| compound | space group | functional | hole mass (at 18° from a) [m_e] | hole mass (at 18° from the normal to the ab plane) [m_e] | hole mass (along b) [m_e] |
|---|---|---|---|---|---|
| MnBaGe2S6 | C2/c | r2SCAN | 1.8 | 3.4 | 5.0 |